## Ag2UF6 in P-62m
PBEsol+U results
frequency of the lowest Γ-point optical mode (negative values denote imaginary frequencies): 21.78 cm⁻¹

## Ru8V in I4/mmm
PET-OMat-S (machine-learned potential) results
frequency of the lowest Γ-point optical mode (negative values denote imaginary frequencies): 119.4 cm⁻¹

## Zn2YSbO6 in R3
PBEsol results
frequency of the lowest Γ-point optical mode (negative values denote imaginary frequencies): 89.93 cm⁻¹
average ε∞: 4.445
static refractive index n(0) averaged over directions: 2.108
extraordinary minus ordinary refractive index: -0.036

## NiRuY2Ge4 in Amm2
r2SCAN results
frequency of the lowest Γ-point optical mode (negative values denote imaginary frequencies): 40.55 cm⁻¹

## TiSi in Cmmm, +1.5% uniaxial strain along [001]
PBEsol results
frequency of the lowest Γ-point optical mode (negative values denote imaginary frequencies): 146.7 cm⁻¹

## TiCr2NiO6 in R3
PET-OMat-S (machine-learned potential) results
frequency of the lowest Γ-point optical mode (negative values denote imaginary frequencies): 193.5 cm⁻¹

## GaHf2C in R3m
PBEsol results
frequency of the lowest Γ-point optical mode (negative values denote imaginary frequencies): 101.2 cm⁻¹

## Al4Cu2PtCo in P4mm
SevenNet-0 (machine-learned potential) results
frequency of the lowest Γ-point optical mode (negative values denote imaginary frequencies): 46.20 cm⁻¹

## Ag2AuAl in P4/mmm
PBEsol results
frequency of the lowest Γ-point optical mode (negative values denote imaginary frequencies): 76.39 cm⁻¹

## Hf2ScLiO6 in R3
SevenNet-0+D3(BJ) (machine-learned potential) results
frequency of the lowest Γ-point optical mode (negative values denote imaginary frequencies): 138.2 cm⁻¹

## tetrafluorobenzene in P2_1/c, P = 8 GPa
r²SCAN+D3(BJ) results
frequency of the lowest Γ-point optical mode (negative values denote imaginary frequencies): 73.06 cm⁻¹

## Sc3MgSe in Cmcm
SevenNet-l3i5 (machine-learned potential) results
remark: doubtful: it relaxed to a cell whose proportions differ from the given one's by over 8%
frequency of the lowest Γ-point optical mode (negative values denote imaginary frequencies): 50.83 cm⁻¹

## Be4NaAs3 in R-3m
SevenNet-l3i5 (machine-learned potential) results
frequency of the lowest Γ-point optical mode (negative values denote imaginary frequencies): 29.92 cm⁻¹

## Ga6P2AsSb3 in P3m1
SevenNet-l3i5 (machine-learned potential) results
frequency of the lowest Γ-point optical mode (negative values denote imaginary frequencies): 29.45 cm⁻¹

## BiTi2Zr2Sb in I4mm
PBEsol results
frequency of the lowest Γ-point optical mode (negative values denote imaginary frequencies): 74.38 cm⁻¹

## SnPb2Si13 in P-42m
PBEsol results
frequency of the lowest Γ-point optical mode (negative values denote imaginary frequencies): 52.86 cm⁻¹

## Pd2SSe in P-4m2
PBEsol results
frequency of the lowest Γ-point optical mode (negative values denote imaginary frequencies): 98.55 cm⁻¹

## AgLiRb2Br2Cl2 in Pmm2
PET-OMat-S (machine-learned potential) results
frequency of the lowest Γ-point optical mode (negative values denote imaginary frequencies): 29.59 cm⁻¹

## Fe12Mn3Ni in Pm-3m
PBEsol results
frequency of the lowest Γ-point optical mode (negative values denote imaginary frequencies): 157.2 cm⁻¹

## Ni3Co4Ag in Cm
PET-OMat-S (machine-learned potential) results
frequency of the lowest Γ-point optical mode (negative values denote imaginary frequencies): 90.69 cm⁻¹

## rock-salt nickel monoxide, (001) biaxial strain, ε = +1.6%
rigid-ion Morse (force field) results
remark: not the ground state
frequency of the lowest Γ-point optical mode (negative values denote imaginary frequencies): 298.3 cm⁻¹

## In2Pb in Fm-3m
vdW-DF-cx results
frequency of the lowest Γ-point optical mode (negative values denote imaginary frequencies): 82.18 cm⁻¹

## Tl2GeI4 in I4/mmm
PET-OMAD-S (machine-learned potential) results
frequency of the lowest Γ-point optical mode (negative values denote imaginary frequencies): -27.69 cm⁻¹

## Al2Co in Fddd
MACE-MPA-0 (machine-learned potential) results
frequency of the lowest Γ-point optical mode (negative values denote imaginary frequencies): 93.12 cm⁻¹

## CuTl5O2Te in P4/mmm
SevenNet-0 (machine-learned potential) results
frequency of the lowest Γ-point optical mode (negative values denote imaginary frequencies): -139.1 cm⁻¹

## GaAg2Mg6 in P-3m1
PET-MAD-S 1.6 (machine-learned potential) results
frequency of the lowest Γ-point optical mode (negative values denote imaginary frequencies): 35.36 cm⁻¹

## RbLiCdSe2 in I-4m2
LDA results
frequency of the lowest Γ-point optical mode (negative values denote imaginary frequencies): 58.40 cm⁻¹

## GaNi2Co in P4/mmm, (001) biaxial strain, ε = -2%
SevenNet-l3i5 (machine-learned potential) results
frequency of the lowest Γ-point optical mode (negative values denote imaginary frequencies): 143.1 cm⁻¹

## NbTaAs2 in Imm2, (001) biaxial strain, ε = +2.4%
vdW-DF2 results
frequency of the lowest Γ-point optical mode (negative values denote imaginary frequencies): 110.1 cm⁻¹

## Y2TeS in R3m
BEEF-vdW results
frequency of the lowest Γ-point optical mode (negative values denote imaginary frequencies): 121.0 cm⁻¹

## molybdenum tetraboride in Immm
PBEsol results
frequency of the lowest Γ-point optical mode (negative values denote imaginary frequencies): 332.9 cm⁻¹

## Ni3PdFePt3 in P4mm
MACE-MPA-0 (machine-learned potential) results
frequency of the lowest Γ-point optical mode (negative values denote imaginary frequencies): 52.69 cm⁻¹